DFT results

tetragonal CuInSiTe4 [I-4, tetragonal]; hybrid DFT (HSE06); theoretical minimum direct energy gap: 1.90 eV; theoretical band gap in the presence of spin-orbit coupling: 1.49 eV
orthorhombic SrTa2N4 [Cmcm, orthorhombic]; DFT (r2SCAN); total magnetic moment per atom: 0.00 μ_B/atom
Ca2Rh5B4 [Fmmm], (021) surface; DFT (r2SCAN); surface energy: 1.87 J/m2
trigonal Eu5Nb4O15 [P-3m1, trigonal]; DFT (r2SCAN); formation energy from the elements: -3.18 eV/atom
trigonal Ag2MnF6 [P-3, trigonal]; r2SCAN+U; maximum magnetic moment on an individual atom: 2.59 Bohr magnetons; magnetisation μ_0M: 0.30 T; FM stabilisation energy against the most favourable competing order: 1 meV per magnetic atom
triclinic Cu2ZnSnSeS3 [P1, triclinic]; DFT (r2SCAN); total magnetic moment per atom: 0.00 μ_B/atom
monoclinic TeSe2 [C2, monoclinic]; a photovoltaic cell's simulation (drift-diffusion, with HSE06's gap and AMSET on r2SCAN's bands); PCE under a 520 nm laser: 24.1 %; J–V curve fill factor at a laser wavelength of 520 nm: 79 %; short-circuit responsivity under a 520 nm laser: 419 mA/W; Voc (520 nm laser): 0.73 V
ScPd2B [P6222], (20-23) surface; DFT (r2SCAN); surface energy: 1.90 J/m2
monoclinic Sr2Ti6O13 [C2/m, monoclinic]; DFT (r2SCAN); volumetric mass density: 4.33 g/cm^3; energy relative to competing phases: 8 meV/atom; cohesive energy: 6.62 eV/atom
orthorhombic CdAsP [I212121, orthorhombic]; hybrid DFT (HSE06); total magnetic moment per atom: 0.00 μ_B/atom
hexagonal NiPdSi [P-62m, hexagonal]; DFT (r2SCAN); total magnetic moment per atom: 0.00 μ_B/atom
monoclinic LiBi4Nb3O14 [C2/c, monoclinic]; G0W0 with spin-orbit coupling; theoretical band gap E_g: 4.12 eV [measured: band gap 3.0 eV]
L12 Fe3Al [Pm-3m]; DFT (r2SCAN); maximum magnetic moment on an individual atom: 2.58 Bohr magnetons; magnetisation μ_0M: 1.74 T; absolute spin polarisation at the Fermi level: 47 %; FM stabilisation energy against the most favourable competing order: 136 meV per magnetic atom [measured: Fe3Al (Fm-3m): ordered moment 2.14 μB (for Fe, Fe I site); Fe3Al (phase not stated): saturation magnetisation 1.4 T (13 wt% Al)]
Bi2MnScO6 [C2/c], (110) surface; DFT (r2SCAN) (remark: may be polar); surface energy: 0.99 J/m2
(110) cubic Dy4NiHg surface [F-43m, cubic], spin polarization neglected; DFT (r2SCAN); WF: 3.37 eV
tetragonal La4Ru [I41/amd, tetragonal]; the RPA on a reaction (on r2SCAN's orbitals); RPA energy of decomposition with release of solid lanthanum: 0.08 eV per La atom